Within HSE06 (partly with r2SCAN force constants) + T-matrix and Boltzmann transport, a Zn_Si center in 4H-SiC [P6_3mc] (4H, hexagonal silicon site, -2 charge state, defect density 1e20 cm⁻³, electron-phonon scattering neglected) (remark: the same calculation in r2SCAN missed its lab check on dopants that give free carriers; the defect's scattering is probably a little low; from a small supercell, whose images affect the defect strongly) is found to have a mean phonon-defect scattering rate (2 THz) of 0.23 ns⁻¹, a mean phonon-defect scattering rate (3 THz) of 2.0 ns⁻¹, a mean phonon-defect scattering rate (4 THz) of 16 ns⁻¹, a mean phonon-defect scattering rate (6 THz) of 270 ns⁻¹, a mean phonon-defect scattering rate (8 THz) of 73 ns⁻¹ and a mean phonon-defect scattering rate (12 THz) of 89 ns⁻¹.